crystal; space group; method; formation energy [eV per atom]; expt.
Mn2SnS4; #65; r2SCAN+rVV10; -0.85; -
LaGaAl; P-6m2; LDA; -0.59; -
LiLaI2; R-3m; r2SCAN+rVV10; -1.28; -
Th2Al2C3; #12; PBEsol; -0.34; -
La3Th; #221; PBEsol; 0.06; -
Pd2AgBi; #225; r2SCAN; -0.19; -
LiSn3Se4; #221; r2SCAN+rVV10; -0.62; -
RbKSiS3; C2/m; r2SCAN+rVV10; -1.32; -
PbPdF6; R-3m; r2SCAN+rVV10; -1.97; -
RhReAs2Te2; #18; r2SCAN+rVV10; -0.28; -
Na9Li16Lu6Ir5; #99; r2SCAN; -0.28; -
Pd3P2S8; #164; optB86b-vdW; -0.32; -
RbW4S8; P-6m2; r2SCAN+rVV10; -0.91; -
Y3ThZn4; #229; r2SCAN; -0.32; -
r-BN; -; r2SCAN+D4; -1.40; formation enthalpy -1.283 eV/atom (r-BN (rhombohedral), 298 K, derived from measured w-BN to r-BN transformation enthalpy, transformation enthalpy calorimetry)
Ba2OI2; #84; r2SCAN; -2.43; -
willemite-II Si3N4; I-43d; r2SCAN; -1.18; Si3N4 (β, P63): formation enthalpy -827.8 kJ/mol
Pd3Al7; #229; r2SCAN; -0.55; -
LaCuSi; #187; PBEsol; -0.61; -
KVMoO6; #8; r2SCAN+rVV10; -2.36; -
Li3MgCd2As3; #119; r2SCAN+rVV10; -0.67; -
HfW2B4; #71; PBEsol; -0.67; -
LaCuSb2; #129; PBEsol; -0.76; -
Li3Pd2H2F; I4/mmm; r2SCAN; -1.00; -
TlNbCl6; #15; r2SCAN+rVV10; -1.53; -
NaTl2BiF6; #225; r2SCAN; -2.37; -
BaO; #194; r2SCAN; -2.75; BaO (cubic, Fm-3m): formation enthalpy -548.1 kJ/mol (298 K)
BaRhIn2; Cmcm; r2SCAN; -0.59; -
LaBe2N2; #141; r2SCAN; -0.93; -
YPdIn2; Cmcm; r2SCAN; -0.76; -
BeF6; I4/mmm; r2SCAN; -1.29; -
Na3CoC3O3; #189; r2SCAN; -0.75; -